Computed values

La2AgCu (Pmn21)
functional: PBEsol
softest optical mode frequency at q = 0 (negative if unstable): 40.69 cm⁻¹

SnGe10Si (P3m1)
functional: LC-ωPBE
calculated largest energy gap near the Fermi level: 4.303 eV
calculated energy separation between the highest filled and lowest empty states: 4.303 eV

Ta2PdS6 (C2/m), substitutional Br impurity at the S site (site 2 of 3), 1 out of 18
functional: LDA
remark: doubtful: it includes the strain energy of another functional's geometry
substitutional energy: 0.13 eV

Mo2RuCu (P4mm), substitutional Pb impurity at the Mo site (next to 2 Cu, 8 Mo and 4 Ru), 1 out of 16
functional: MACE-MPA-0 (machine-learned potential)
substitutional energy: 1.59 eV

MnFe2PtNi2 (110) surface (P4mm), thickness t = 3.7 Å
functional: N12
remark: not the ground state; doubtful
spin polarization around the Fermi energy: -51.80 %

Rb2MgCdF6 (Fm-3m), (110) surface, 9.0 Å film
functional: HSE12s
calculated E_g (direct): 5.377 eV

KLiS, (100) film, about 13 Å thick, with Na for the outermost K
functional: HSE06
calculated E_g (direct): 3.679 eV

LiGaI4 (I-4), Hg substituting for Ga, 1 in 5
functional: HSE06
length of lattice vector a: 6.889 Å
lattice parameter c: 11.03 Å
mean distance between the dopant and its 4 nearest neighbours: 2.781 Å
volumetric strain based on volume per atom: 1.531 %

CaSc2Pt3 (P4/mmm), (101) surface, 12.4 Å film
functional: MS-B86bl
remark: doubtful
near-Fermi-level density of states (DOS, window half-width ≈ 0.2 eV): 0.601 states/eV per atom

LiP (010) surface (P21/c), thickness t = 12.3 Å
functional: r2SCAN
mean nearest-neighbour distance: 2.365 Å
film thickness t from the outermost nuclear positions: 11.22 Å
minimum nearest-neighbour distance: 2.103 Å

Rh3Bi2S2 (I213), neutral interstitial Bi, 28-site supercell
functional: PBEsol
near-Fermi-level density of states (DOS, window half-width ≈ 0.4 eV): 0.509 states/eV per atom

DyHg (110) surface (Pm-3m), thickness t = 7.8 Å
functional: r2SCAN
remark: doubtful: the cells may be in different spin or electronic states, so their differences needn't come from the stated change
near-Fermi-level density of states (DOS, window half-width ≈ 0.2 eV): 1.850 states/eV per atom
spin polarization around the Fermi energy: -56.94 %
largest atomic spin magnetic moment: 4.660 Bohr magnetons

V2Ru, slab model of the (0001) surface, film thickness ~13 Å, {111}-oriented with respect to the parent cubic axes
functional: HSE06
calculated E_gap: 0.00 eV

TiSn4Se10 (P-3m1)
functional: optPBE-vdW
single-crystal elastic constant C33: 22.85 GPa
single-crystal elastic constant C44: 6.56 GPa
Poisson's ratio ν_H in the Hill approximation: 0.253

CdSbSe2I (110) surface (C2/m), thickness t = 7.9 Å
functional: PBEsol
electron affinity χ: 4.26 eV

Mn2B (101) surface (I4/mcm), thickness t = 4.7 Å
functional: r2SCAN
remark: doubtful
total magnetic moment per atom: 1.04 Bohr magnetons per atom